MgY2Te4 (P-6m2) was studied in LAK, where its computed widest gap near the Fermi level equals 1.254 eV and its computed gap between filled and empty levels equals 1.254 eV.
A neutral Ag vacancy in AgAuO (Cmme) (24-atom cell) was studied in PBE+D3(BJ), where its computed widest gap near the Fermi level equals 0.745 eV and its computed gap between filled and empty levels equals 0.000 eV.
Within HSE06@PBE, a gallium atom occupying an aluminum lattice site (site 1 of 5) in ordered AlP0.6As0.4 (#160) (1 in 15) is found to have a computed widest gap near the Fermi level of 2.003 eV and a computed gap between filled and empty levels of 2.003 eV.
A neutral antimony vacancy (site 3 of 3) in a sheet of Sb3ScSe2Te4 (20-atom cell) was studied in DFT-HSE06 (remark: doubtful: the cell, or its vacuum, may be too small for this result), where its computed widest gap near the Fermi level equals 0.988 eV, its computed gap between filled and empty levels equals 0.364 eV, its net spin moment of the cell equals 1 μB and its largest spin moment on one atom equals 0.407 μB.
Al substituting for Ga in GaAs (P3m1) (1 in 18) was studied in HSE06@PBE, where its computed widest gap near the Fermi level equals 1.372 eV and its computed gap between filled and empty levels equals 1.372 eV. When undoped GaAs (cubic, F-43m) is measured, the band gap is 1.42 eV (direct).
the tantalum oxide Ta2O5 (#12) was studied in PBE0@PBE, where its computed widest gap near the Fermi level equals 5.672 eV and its computed gap between filled and empty levels equals 5.672 eV. In experiments on Ta2O5 (phase not stated), the band gap is 4.0 eV.
Within DFT-HSE06, hexagonal Si2W is found to have a computed widest gap near the Fermi level of 0.450 eV and a computed gap between filled and empty levels of 0.450 eV. As measured, Si2W (hexagonal, P6222) has a band gap of 0.4 eV (film, thermal gap from intrinsic region above 800 K, metastable phase, sheet resistivity vs temperature).
Within DFT-PBE, N7OSi6 (#1) (far pair) is found to have a computed widest gap near the Fermi level of 3.111 eV and a computed gap between filled and empty levels of 3.111 eV.